First-principles data

When trigonal Zr2Hf2O (P-3m1) is calculated with r2SCAN+D3(BJ), the volume is 18 A^3/atom.